DFT results

ωB97M-V//ωB97X-D3(BJ) predicts that gaseous Ni(CH3N(CH3)CH2CHN(CH3)CH3)Cl2 (remark: spin-contaminated) has a lowest-energy spin multiplicity of 2. ωB97M-V/SMD//B3LYP-D4 with no outer waters gives aqueous [Cu(OH)3(H2O)]⁻ (square planar, doublet) an E_HOMO of -8.860 eV, an E(LUMO) (may correspond to a diffuse state) of 0.600 eV, a gas-to-solution transfer energy (continuum solvent model) of -347.3 kJ mol⁻¹ and a total dipole moment (COM origin) of 5.60 D. rev-vdW-DF2 predicts that Pt5P2 (C2/c) (remark: not checked against measurements) has a ΔGf(200 °C) in the harmonic approximation, relative to solid Pt and black P of -0.373 eV per atom, a ΔGf(300 °C) in the harmonic approximation, relative to solid Pt and black P of -0.372 eV per atom and a ΔGf(400 °C) in the harmonic approximation, relative to solid Pt and black P of -0.371 eV per atom. r²SCAN molecular dynamics predicts that the aluminum recoil atom in Al2O3 (corundum structure, PKA coordinated by 6 O, 190-atom supercell at 0 K, recoil direction [1 -0.81 -0.19 -0.49], 39° from the direction to a bonded neighbor, impact parameter 0.7 Å with the Al atom 3.1 Å ahead) (remark: this method missed its lab check in oxides; from the kinematics of one head-on collision with a free atom) has a threshold Xe ion energy for any lasting displacement damage of 95.1 eV and an electron beam energy threshold for any lasting displacement damage of 457 keV. HSE06 on r²SCAN geometries gives an O atom (bonded to 3 In and 1 Ga; to 3 In and 1 Zn without the defect; 3.89 Å from the defect) at an O vacancy holding one H (charge -1; as H on metal; the missing O was bonded to 1 In, 1 Ga and 2 Zn; nearest metals Zn at 2.1 Å, In at 2.3 Å, Zn at 2.3 Å, Ga at 2.5 Å and Ga at 3.4 Å) in amorphous In-Ga-Zn-O (In:Ga:Zn = 1:1:2) (remark: such values missed their lab check; a learned potential made the glass; metals trap two of the electrons, and in HSE06 such forms are almost never as stable as charge +1; includes a lasting rearrangement of the glass) a C_Q (e²qQ/h) of ¹⁷O of 2.64 MHz. CCSD(T)//ωB97X-D3(BJ) predicts that PO2F → POF + O (gas phase) (remark: not checked against measurements) has a bond dissociation energy at 0 K of 4.66 eV. ωB97X-D3(BJ) predicts that gaseous PtMe2(cod) (name: (1,5-cyclooctadiene)dimethylplatinum) has a q_Hirshfeld(Pt) of 0.36 e, a net charge on each methyl ligand from Hirshfeld population analysis of -0.20 e and a Hirshfeld charge on the 1,5-cyclooctadiene ligand of 0.05 e. transition-state theory on HSE06-D3(BJ)//r²SCAN+rVV10 with a CCSD(T) cluster correction predicts that the etch step (*N)2(*NH)Si(CH3) + HF(g) → (*N)2SiF(CH3)···*NH2 (HF adding across the Si-N back bond (to *NH)) on β-Si3N4(0001) with surface group densities of 6.0 nm⁻² for NH2 and 6.0 nm⁻² for NH (simulation cell of 1.50 nm²) (remark: r2SCAN+rVV10 missed its lab check on barriers; a higher saddle may lie on the way) has a log10(r/s⁻¹) for barrier crossing per vacant site from the gas at 1 Torr and 250 °C of -7.0, a log10(r/s⁻¹) for barrier crossing per vacant site from the gas at 1 Torr and 600 °C of -3.2, a log10 of the rate constant in s⁻¹ for reaction from the adsorbed state at 25 °C of -15.6, a log10 of the rate constant in s⁻¹ for reaction from the adsorbed state at 250 °C of -3.6 and a log10 of the rate constant in s⁻¹ for reaction from the adsorbed state at 600 °C of 2.8. r²SCAN+rVV10 predicts that a surface Mg atom (bonded to 5 O, and to N of the adsorbate; level with the adsorbate-free surface's top heavy atom) beside intact adsorbed trisilylamine on clean (100) surface of MgO (at a coverage of 0.71/nm²) (remark: at best metastable, as a reacted form is lower) has a minimum Mg–O bond length of 2.01 Å, a largest bond length d(Mg–O) of 2.24 Å and a d(Mg–N_ads) of 2.43 Å. r²SCAN-D4/SMD//B3LYP-D4 predicts that the aqueous cleavage of the Ge-Cl bond of Ge(OH)3-Cl by acid hydrolysis with H3O⁺ (3 further explicit waters, etchant at 1 mol/L, associative path) (remark: this method missed its lab check; in ωB97M-V/SMD it lies below a neighboring minimum, so is no barrier from that side; probably too high, as the hydronium must stay beside the bond) has a free energy at 25 °C of the second activated complex (2 hydrogen transfers) relative to the sum of the individual reactant free energies of 49.7 kJ mol⁻¹. DFT-r2SCAN predicts that an N atom (bonded to 5 Ti at 2.12 to 2.18 Å and 1 La at 2.98 Å; bonded to the added La; in the electrode's outer plane) at La on Hf's site (2.9 Å into the amorphous HfO2 from the electrode's outer plane) in a stack of amorphous HfO2 between TiN(001) electrodes with 5.2 more O per nm² (remark: one small model of the interface; the stack has a lower, rebuilt form; includes a wider rearrangement of the stack; atoms move off their sites) has a ground-state net Bader charge on the nitrogen atom of -1.72 e. rev-vdW-DF2 gives HCO adsorbed on Al/Ni-terminated NiAl(110) a shortest C–Ni bond length between adsorbate and surface of 1.85 Å, a shortest C–Al bond length between adsorbate and surface of 2.50 Å, a shortest O–Al bond length between adsorbate and surface of 1.91 Å, a C–H bond length in the adsorbate of 1.11 Å and a C–O bond length in the adsorbate of 1.29 Å. HSE06 on r²SCAN geometries predicts that an O atom (bonded to 2 In, 1 Ga and 1 Zn; 3.23 Å from the defect) at interstitial H (charge -1; as a hydroxyl; nearest metals Ga at 2.3 Å, In at 2.6 Å, In at 2.7 Å, Ga at 2.7 Å and In at 2.9 Å) in amorphous In-Ga-Zn oxide (In:Ga:Zn = 2:2:1) (remark: such values missed their lab check; a learned potential made the glass; the structure isn't a minimum in HSE06; metals trap two of the electrons, and in HSE06 such forms are almost never as stable as charge +1) has a C_Q (e²qQ/h) of ¹⁷O of 2.48 MHz. LAK gives hexagonal Zr4Al3 (P6/mmm, #191) (remark: not checked against measurements) a ballistic-limit conductance per cross-sectional area, current crossing the (0001) plane of 0.470 ×10¹⁵ S/m², a ballistic-limit conductance per cross-sectional area, current crossing the (10-10) plane of 0.308 ×10¹⁵ S/m², a ballistic-limit conductance per cross-sectional area, current crossing the (11-20) plane of 0.305 ×10¹⁵ S/m², a ballistic-limit conductance per cross-sectional area, current crossing the (10-11) plane of 0.448 ×10¹⁵ S/m² and an average Sharvin conductance per unit area over all plane orientations of 0.406 ×10¹⁵ S/m². CCSD(T)//ωB97X-D3(BJ) gives the gas-phase dissociation SnH(OMe)2 → SnH(OMe) + OCH3 (remark: not checked against measurements) a bond dissociation energy at 0 K of 1.80 eV. HSE06 on r²SCAN+rVV10 geometries gives polar orthorhombic ZrO2 (space group 29) with a cation-site Ge fraction of 6.25% (Zr30Ge2O64 SQS (one configuration), (001) film strained biaxially by +1%, collective polarization reversal with role reversal of polar and spacer layers) (remark: not checked against measurements) a ferroelectric switching barrier of 8.6 meV per formula unit.